Simulation summary

PtRhB2 (space group I-4m2, no. 119), at 4.5 GPa by GGA-PBEsol → min. optical phonon freq. at Γ (imag. as negative) 118.0 cm-1
ZrSe (space group P4/nmm, no. 129) by r2SCAN+D3(BJ)-ATM → electronic DOS in a window of about ±0.4 eV centered on the Fermi energy 0.558 states/eV per atom
LiHfPtAl (space group F-43m, no. 216) by LDA → theoretical electronic band gap 1.5 eV
Ca2CoO3 (space group Immm, no. 71) by r²SCAN → ΔH_f -2.5 eV per atom
rock-salt YAs (space group Fm-3m) by r²SCAN → incompressibility 82 GPa
MnPb2 (space group I4/mcm, no. 140) by PET-OMat-S (machine-learned potential) (remark: not the ground state) → elastic stiffness c44 20.13 GPa, highest Γ-point phonon frequency of the simulation cell 146.4 cm-1, isotropic Poisson ratio (VRH) 0.267, longitudinal sound velocity v_l (polycrystalline) 2.624 km/s, shear sound speed (polycrystalline) 1.481 km/s, Debye temperature from elastic wave velocities 170.1 K
ErSi2 (space group P6/mmm, no. 191) by HSE (remark: not the ground state) → magnetic moment per atom 1.0 Bohr magnetons per atom
BaSrCaS3 (space group C2/m) by r²SCAN → average ε_∞ 4.455, mean long-wavelength refractive index 2.111